With LDA, we obtain for Al0.67Sc0.33N in the NaCl (B1) structure containing 8.33% zinc and 8.33% hafnium on the metal sites (stress-free, one quasi-random Al24Sc16Hf4Zn4N48 cell) (remark: not checked against measurements) a lattice constant a of 4.244 Å.
With B2GP-PLYP-D3(BJ)//ωB97X-D3(BJ), we obtain for the gas-phase dissociative ionization e⁻ + Ru(NMe2) → Ru + NMe2⁺ (rearranged) + 2 e⁻ (remark: not checked against measurements; an atom's spin-orbit lowering may be too small) a thermochemical threshold energy at 0 K of 8.03 eV.
Calculations on substitutional tin complexed with an interstitial cobalt atom in diamond cubic Si (charge +1, spin 1, about C2v symmetry, nucleus: Si with 4 Si at 2.35 to 2.39 Å and 1 Co at 2.40 Å, 2.4 Å from the atom with the most spin, mean of 2 alike) with HSE06 (remark: the isotropic part lacks core polarization) yield an isotropic ²⁹Si hyperfine coupling a of -5.76 MHz and an axial ²⁹Si hyperfine coupling b (A∥ = a + 2b) of 1.14 MHz.
With ωB97M-V//ωB97X-D3(BJ), we obtain for gaseous LaEt2(OH) (name: diethyl(hydroxo)lanthanum) a change in the cation's energy on relaxing from the neutral's geometry (the cation is rearranged) of -1.02 eV.
Calculations on the reaction MoH2Cp2* → MoHCp2* + H* on Si-terminated tetragonal MoSi2(112) precovered with 4.8 CH3 per nm² (1.65 nm² cell) with rev-vdW-DF2 (remark: this method missed its lab check on clean surfaces' barriers; the surface itself rearranges; the layer rearranges into a higher form than its reference, and a lower one may exist) yield an activation barrier from the adsorbed reactant of 0.88 eV and an energy of the transition state relative to the gas-phase reactant of 0.44 eV.
With HSE06 on r²SCAN geometries, we obtain for a Ga atom (with a share of the trapped electrons; neighbours O at 1.91, 1.98 and 1.98 Å; nearest metal Ga at 2.54 Å; 1.79 Å from the defect) at an O vacancy holding one H (charge -1; as H on metal; the missing O was bonded to 1 In and 2 Ga; nearest metals Ga at 1.7 Å, Ga at 1.8 Å, In at 2.4 Å, Zn at 2.8 Å and Zn at 3.2 Å) in amorphous InGaZnO4 (remark: such values missed their lab check; a learned potential made the glass; metals trap two of the electrons, and in HSE06 such forms are almost never as stable as charge +1) a quadrupole coupling C_Q of ⁷¹Ga of -28.7 MHz and a field-gradient asymmetry η of 0.38.
With rev-vdW-DF2, we obtain for Ni(acac)2 adsorbed on Ni/Si-terminated NiSi(111) precovered with 7.8 Ni per nm² (1.54 nm² cell, acac: acetylacetonate) (remark: this method missed its lab check on clean surfaces) an adsorption energy (negative if bound) of -2.88 eV and a change in adsorption energy from the clean surface (positive if weaker) of -0.42 eV.
Calculations on a short-circuited Al(111)/wurtzite Al0.86Sc0.14N(0001)/Al(111) capacitor (8 cation planes thick, ordered alloy with zigzag chains of the rarer cation, fcc Al strained to fit the film, abrupt single-domain model) with r²SCAN+rVV10 (remark: not checked against measurements) yield a lower principal strain of the electrode to fit the film (positive if tensile) of -0.9 % and a higher principal strain of the electrode to fit the film (positive if tensile) of -0.6 %.
With HSE06 ΔSCF on r²SCAN geometries, we obtain for a carbon-for-oxygen substitution complexed with a niobium-for-hafnium substitution in monoclinic HfO2 [P21/c, monoclinic] (charge +3, on the O site with 3 Hf at 2.04 to 2.14 Å, atom: Nb with 6 O at 1.96 to 2.29 Å and 1 C at 2.02 Å, part of the defect) (remark: such values missed their lab check, which had only other elements) a core-level Nb 3d binding-energy shift (relative to Nb on Hf's site at charge +1) of -0.61 eV.
With one-shot HSE06 on r²SCAN+rVV10 orbitals and geometries, we obtain for a free-standing (001) film of 6 cation layers cut from α-PbO2-type (Pbcn) GeO2 (indexed on a 4.3 × 5.3 × 4.8 Å cell, bare) (remark: this method missed its lab check; the k-mesh can miss a band edge) an ionisation energy (from the bulk band edge, mean of both faces) of 9.92 eV.
With r²SCAN with HSE06 band edges, we obtain for an interstitial palladium atom in cubic Dy2O3 (with the pure elements as reservoirs) (remark: a lower state may be missing; the guest's 4f shell is frozen; not checked against measurements) a formation energy with Fermi level in mid gap of 3.38 eV and a most stable charge with Fermi level in mid gap of 1 e.
Calculations on interstitial Br in WC [P-6m2] (Br takes a site of C and pushes that atom out, under 1 bar of Br2, if no compound forms) with r2SCAN (remark: not checked against measurements; the small cell strains the interstitial, raising its energy) yield a log10 of the solubility in Br atoms per host atom (100 °C) of -151.9, a log10 of the solubility in Br atoms per host atom (400 °C) of -86.4 and a log10 of the solubility in Br atoms per host atom (800 °C) of -55.9.
Calculations on a single Mo atom adsorbed at the B step edge (triangular microfacet) of Ag(111) with transition-state theory on r²SCAN+rVV10 (remark: this method missed its lab check on barriers; the adatom is metastable, as it's lower once it enters or rearranges the surface) yield a rate per path of hopping along the step's foot (25 °C) of 3.9e+07 s⁻¹, a rate per path of hopping along the step's foot (100 °C) of 3.3e+08 s⁻¹, a rate per path of hopping along the step's foot (250 °C) of 3.7e+09 s⁻¹ and a rate per path of hopping along the step's foot (400 °C) of 1.4e+10 s⁻¹.
With LAK ΔSCF on r²SCAN geometries, we obtain for an In atom (neighbours O at 2.06, 2.13, 2.13, 2.18, 2.22 and 2.30 Å; nearest metal In at 3.16 Å) in amorphous InGaO_x (In/Ga = 2/1) (defect-free, quenched sample 7) (remark: not checked against measurements; a learned potential made the glass) a core-level In 3d binding-energy shift (relative to its element's mean in the defect-free film) of -0.28 eV.
With r²SCAN-D4/SMD//B3LYP-D4 with no outer waters and a literature proton hydration energy, we obtain for the electrode reaction [CeF3(H2O)5]⁺ + e⁻ ⇄ [CeF3(H2O)4] + H2O (aqueous) (remark: the same calculation in ωB97M-V/SMD missed its lab check; the method's mean absolute error on like measurements is 0.26 V; Ce's f orbital was held fixed, which can move it by several kJ/mol) a standard reduction potential vs SHE of 0.07 V.
With HSE06, we obtain for a magnesium-for-silicon substitution complexed with a phosphorus-for-silicon substitution in β-N4Si3 (charge +1, spin 1, about C1 symmetry, nucleus: Si with 4 N at 1.72 to 1.74 Å, 1.74 Å from the atom with the most spin) a net spin on the atom (in its Voronoi cell) of 0.002 electrons, a net s spin on the atom (in its PAW sphere) of -0.003 electrons, a net p spin on the atom (in its PAW sphere) of -0.008 electrons and a net d spin on the atom (in its PAW sphere) of 0.007 electrons.
Calculations on a gallium-for-silicon substitution complexed with a carbon self-interstitial in 4H-CSi (4H polytype, charge -1, on the Si site with 4 C at 1.88 to 1.89 Å and the C site with 4 Si at 1.88 to 1.90 Å) with r2SCAN (remark: such values missed their lab check; the frozen core may make Si's shifts 10 to 20% too large) yield an initial-state Si 2p binding-energy shift from the perfect crystal (one atom 2.4 Å from the defect's centre) of -0.59 eV, an initial-state Si 2p binding-energy shift from the perfect crystal (one atom 2.5 Å from the defect's centre) of -0.77 eV, an initial-state Si 2p binding-energy shift from the perfect crystal (one atom 2.9 Å from the defect's centre) of -0.76 eV, an initial-state Si 2p binding-energy shift from the perfect crystal (one atom 3.6 Å from the defect's centre) of -0.32 eV, an initial-state Si 2p binding-energy shift from the perfect crystal (one atom 3.7 Å from the defect's centre) of -0.48 eV and an initial-state Si 2p binding-energy shift from the perfect crystal (one atom 3.9 Å from the defect's centre, the lower in value of 2 sorts there) of -0.45 eV.
Calculations on a single cobalt adatom at a close-packed step of Pt(100) with r²SCAN+rVV10 (remark: this method missed its lab check on barriers) yield a hopping barrier on the upper terrace of 1.023 eV, a hopping barrier along the step's foot of 0.692 eV, a barrier for descending the step by a hop, from its upper edge of 1.089 eV, a Ehrlich-Schwoebel barrier by a hop (descent saddle less terrace saddle) of 0.223 eV, a barrier for descending the step by exchange, from its upper edge of 0.835 eV and a Ehrlich-Schwoebel barrier by exchange (descent saddle less terrace saddle) of -0.031 eV.
With PBEsol on HSE06 geometries, we obtain for a Si vacancy with added 2 H (charge -1; spin moment 1 μB; 2.5 Å into the Si0.75Ge0.25 from the Si0.75Ge0.25/SiO2 interface at the channel's upper face; nearest its centre are H at 0.9 Å, H at 0.9 Å and Si at 2.3 Å) in a stack of HfO2 with an interfacial layer of SiO2 on Si0.75Ge0.25(001) strained to match silicon (remark: atoms' shifts narrowly missed their lab check; one small model of the interface; the alloy is an ordered stand-in) an initial-state Si 2p binding-energy shift caused by the defect (one atom 2.3 Å from the defect's centre, the lower in value of 2 sorts there) of -0.54 eV, an initial-state Si 2p binding-energy shift caused by the defect (one atom 2.3 Å from the defect's centre, the higher in value of 2 sorts there) of -0.47 eV, an initial-state Si 2p binding-energy shift caused by the defect (one atom 2.5 Å from the defect's centre) of -0.51 eV, an initial-state Si 2p binding-energy shift caused by the defect (one atom 2.7 Å from the defect's centre) of -0.66 eV, an initial-state Si 2p binding-energy shift caused by the defect (one atom 3.6 Å from the defect's centre) of -0.13 eV and an initial-state Si 2p binding-energy shift caused by the defect (mean over 2 atoms 3.7 Å from the defect's centre) of -0.18 eV.
With r2SCAN, we obtain for Bi migration by the vacancy mechanism in Mo2C [Pbcn] (on Mo's site, paired with a vacancy of Mo, axes a < c < b) (remark: not checked against measurements; activation energies built on it missed their lab check) a migration barrier (along [001]) of 4.79 eV, a upper bound on the migration barrier (in all three dimensions) of 4.97 eV and a top of the highest hop in which the guest moves (above the lowest guest-vacancy pair) of 4.40 eV.
With r2SCAN, we obtain for a free-standing 1.54 nm diameter [110] nanowire of Ta [Im-3m, cubic] (48 atoms per repeat) (remark: magnetic here, unlike the bulk, perhaps spuriously; functionals differ widely on its moments) a largest atomic magnetic moment of 0.49 μB, a lowest atomic magnetic moment (negative if opposed to the largest) of -0.49 μB and a net sum of the atomic magnetic moments (per 48-atom cell) of 0.00 μB.
Calculations on a C atom (in C4O4W; bonded to O and W; one of 3 alike) of the adsorbed product of the step W(CO)5* → W(CO)4* + CO* (earlier: W(CO)6 dissociates at its bond to CO) on bare Co(0001) surface (coverage 1.19 per nm²) with r²SCAN ΔSCF on r²SCAN+rVV10 geometries (remark: its lab check passed, but had no case like this; the product may have lower forms) yield a core-level C 1s binding energy (from the Fermi level, calibrated to one measured line) of 285.56 eV.
With optB88-vdW//rev-vdW-DF2, we obtain for the reaction AlH3(N(CH3)3)* → AlH3* + N(CH3)3* on Al-terminated γ-TiAl(110) precovered with 3.7 N(CH3)2 per nm² (1.37 nm² cell) (remark: the same calculation in rev-vdW-DF2 missed its lab check on clean surfaces' barriers; the barrier may be far too high, as the path may not begin at the reactant's lowest pose; the layer rearranges into a higher form than its reference, and a lower one may exist; the barrier may be far too high, as the top wasn't joined to the reactant; no saddle, as the path falls straight to the products) an energy of the proposed path's top relative to the gas-phase reactant of -0.81 eV.
With r2SCAN, we obtain for an In atom (bonded to 6 O; to 5 O without the defect; 2.86 Å from the defect) at interstitial H (charge -1; as a hydroxyl; nearest metals Ga at 2.5 Å, In at 2.7 Å, In at 2.9 Å, In at 2.9 Å and In at 2.9 Å) in amorphous indium gallium zinc oxide with an atomic ratio of In:Ga:Zn = 10:1:1 (remark: such values missed their lab check, which had only other elements; a learned potential made the glass; metals trap two of the electrons, and in HSE06 such forms are almost never as stable as charge +1) a quadrupole coupling C_Q of ¹¹⁵In of -205 MHz and a field-gradient asymmetry η of 0.52.